Simulation summary

According to GFN1-xTB (tight binding), trigonal Ge3Si2C [#156] (+2% biaxial strain in (11-20), no Poisson relaxation) has an average DOS within approximately ±0.2 eV of the Fermi level of 0.143 states/eV per atom, an elastic strain energy of 9.213 meV/atom and a ⟨σ∥⟩ (tension positive) of 3.651 GPa.
According to DFT-PBEsol, tetragonal CuO [#131] has an average DOS within approximately ±0.2 eV of the Fermi level of 0.559 states/eV per atom and a mean Fermi velocity ⟨vF⟩ of 2.967 10⁵ m/s.
At the DFT-PBEsol level, a two-dimensional crystal of TaHfSe2S2 shows an average DOS within approximately ±0.2 eV of the Fermi level of 0.332 states/eV per atom.
According to DFT-r2SCAN, Ta3Nb2N5 [Amm2] (+1% biaxial strain in the (001) plane) has an average DOS within approximately ±0.2 eV of the Fermi level of 0.036 states/eV per atom, an elastic strain energy of 5.230 meV/atom and a ⟨σ∥⟩ (tension positive) of 7.620 GPa.
According to DFT-PBEsol, NdFeNi4 [P-6m2] (-3.6% uniaxial strain along [0001], other dimensions held) has an average DOS within approximately ±0.2 eV of the Fermi level of 3.053 states/eV per atom, an electron spin polarization in an energy window around EF of 51.51 %, a largest atomic spin magnetic moment of 2.820 μB, an elastic strain energy of 17.55 meV/atom and an applied uniaxial stress (σ > 0 for tension) of -12.03 GPa.
According to DFT-PBE, tetragonal NdFeSi [#129] (-1.5% (001) biaxial strain) has an average DOS within approximately ±0.2 eV of the Fermi level of 1.751 states/eV per atom, an electron spin polarization in an energy window around EF of 53.30 %, a largest atomic spin magnetic moment of 3.065 μB, an elastic strain energy of 5.643 meV/atom and a ⟨σ∥⟩ (tension positive) of -3.040 GPa.
According to DFT-PBEsol, RbNdTe2 [R-3m] (on the lattice of KNdTe2) has an average DOS within approximately ±0.2 eV of the Fermi level of 1.689 states/eV per atom, a mean Fermi velocity ⟨vF⟩ of 0.528 10⁵ m/s, an electron spin polarization in an energy window around EF of 99.90 % and a largest atomic spin magnetic moment of 2.974 μB.
At the DFT-PBE level, monoclinic Hf3VB4 [#6] shows an average DOS within approximately ±0.2 eV of the Fermi level of 0.467 states/eV per atom.
According to DFT-PBEsol, cubic Ir3Pd [#221] (in the unit cell of Ni3Pd) has an average DOS within approximately ±0.2 eV of the Fermi level of 1.108 states/eV per atom, a GH of 332.4 GPa, an E_Hill of 881.8 GPa, an elastic tensor component C11 of 1149 GPa, an elastic tensor component C12 of 694.8 GPa and an elastic tensor component C44 of 429.0 GPa.
According to DFT-PBEsol, monoclinic CoPtPdNi [#6] (+1% biaxial strain in (001), no Poisson relaxation) has an average DOS within approximately ±0.2 eV of the Fermi level of 1.286 states/eV per atom, an electron spin polarization in an energy window around EF of -65.18 %, a largest atomic spin magnetic moment of 1.925 μB, an elastic strain energy of 3.843 meV/atom and a ⟨σ∥⟩ (tension positive) of 4.784 GPa.
According to DFT-PBE, tetragonal NaAlSi [#129] has an average DOS within approximately ±0.2 eV of the Fermi level of 0.137 states/eV per atom.
According to AM05, trigonal Zr2NbN3 [#164] has an average DOS within approximately ±0.2 eV of the Fermi level of 0.364 states/eV per atom.
According to DFT-r2SCAN, tetragonal ThP2 [#129] has an average DOS within approximately ±0.2 eV of the Fermi level of 0.381 states/eV per atom.
According to LAK, orthorhombic LaNiGa2 [#65] (at 12 gigapascals) has an average DOS within approximately ±0.2 eV of the Fermi level of 0.602 states/eV per atom.
At the DFT-PBEsol level, δ′-NbN [#194] (+3% biaxial strain in (0001), no Poisson relaxation) shows an average DOS within approximately ±0.2 eV of the Fermi level of 0.248 states/eV per atom, a mean Fermi velocity ⟨vF⟩ of 4.575 10⁵ m/s, an elastic strain energy of 45.22 meV/atom and a ⟨σ∥⟩ (tension positive) of 21.89 GPa.
At the DFT-PBEsol level, Co2PdNi2 [R-3m] (+2% biaxial strain in the (0001) plane, other dimensions held) shows an average DOS within approximately ±0.2 eV of the Fermi level of 1.314 states/eV per atom, an electron spin polarization in an energy window around EF of -74.53 %, a largest atomic spin magnetic moment of 1.803 μB, an elastic strain energy of 13.98 meV/atom and a ⟨σ∥⟩ (tension positive) of 9.464 GPa.